Calculations on the reaction Ru(tmm)(CO)3 → Ru(tmm)(CO)2* + CO (Ru(tmm)(CO)3 = tricarbonyl(trimethylenemethane)ruthenium) on Cl-covered m-HfO$_{2}$($\bar{1}$11) (terminal: 2.3 nm⁻², bridging: 6.9 nm⁻²) (1.31 nm² cell) with rev-vdW-DF2//r²SCAN+rVV10 (remark: not checked against measurements; includes the strain of a crowded layer) yield an energy of the adsorbed products relative to the separated reactants of 1.00 eV, a ΔE$_{rxn}$ (separated reactants → separated products) of 1.20 eV and a by-product desorption energy of 0.19 eV. Calculations on the reaction [C2H5S]* + MoCl5 → Cl* + [C2H5S]MoCl4* at a full inhibitor layer of diethyl sulfide (bound by Et2S → C2H5S* + C2H5*; 2.2 per nm²) on TiN(100) (clean surface) (1.78 nm² cell) with r²SCAN+rVV10 (remark: not checked against measurements; in the adsorbed product the ligand only bridges to the surface; other bonds change too) yield an energy of the adsorbed products relative to the separated reactants of -3.45 eV. Calculations on the reaction O-H* + ZrCp(NMe2)3 → O-Zr(C5H5)(NMe2)2* + HNMe2 (ZrCp(NMe2)3 = (cyclopentadienyl)tris(dimethylamido)zirconium) at a full inhibitor layer of (dimethylamino)trimethylsilane (bound by SiMe3(NMe2) + H* → SiC3H9* + C2H7N; 2.8 per nm²), less one molecule per cell, on amorphous SiO$_{2}$ with 4.1×10¹⁴ OH/cm² (1.45 nm² cell) with HSE06-D3(BJ)//r²SCAN+rVV10 (remark: not checked against measurements; one patch of a glass that a learned potential made; the slab has a lower form) yield an energy of the adsorbed products relative to the separated reactants of -1.03 eV.